Computed values

Formula & Symmetry & Theory & Remark & ΔH$_{mix}$ relative to MgTe (P63mc) and MgO (P63mc) [meV/atom] \\
\hline
Mg$_4$TeO$_3$ & P6$_3$mc & r²SCAN & doubtful: the cell and its end members may not have kept one structure & 240.6 \\